DFT results

| Compound | Symmetry | System | Method | Remark | Result |
|---|---|---|---|---|---|
| the gas-phase protolysis Rh(CH2CHCH2)(CO)2 + PH3 → Rh(PH2)(CO)2 + CH3CHCH2 | - | - | transition-state theory with Eckart tunneling on PBE0-D3(BJ)//ωB97X-D3(BJ) | the same calculation in ωB97M-V missed its lab check on rates | log10 of the rate constant in cm³ molecule⁻¹ s⁻¹ (100 °C, high-pressure limit) -24.6; log10 of the rate constant in cm³ molecule⁻¹ s⁻¹ (200 °C, high-pressure limit) -22.3; log10 of the rate constant in cm³ molecule⁻¹ s⁻¹ (300 °C, high-pressure limit) -20.7; log10 of the rate constant in cm³ molecule⁻¹ s⁻¹ (400 °C, high-pressure limit) -19.6 |
| gaseous NbF4(NEtMe) | - | name: (ethylmethylamido)tetrafluoroniobium | ωB97X-D3(BJ) | - | largest F-Nb-N angle 110 degrees |
| monoclinic ZrO2 | P21/c | F on O's site next to Ge on Zr's site, charge 0, spin 1/2, on the O site with 3 Zr at a mean 2.09 Å, about C1 symmetry, nucleus: F with 2 Zr at 2.10 to 2.22 Å, part of the defect, 2.48 Å from the atom with the most spin | HSE06 | this charge is never the stable one; in a test radical the isotropic part was over 25% off the all-electron value | principal ¹⁹F hyperfine value (smallest in size) 254 MHz; principal ¹⁹F hyperfine value (middle in size) 255 MHz; principal ¹⁹F hyperfine value (largest in size) 380 MHz; core-polarization part of the isotropic ¹⁹F hyperfine coupling -22.6 MHz |
| reaction Ru(dmpd)2(g) + 13 O3(g) → Ru(s) + 14 CO2(g) + 11 H2O(g) | - | dmpd: 2,4-dimethylpentadienyl | ωB97M-V with measured sublimation enthalpies | this method missed its lab check | reaction enthalpy at 298 K -109.25 eV |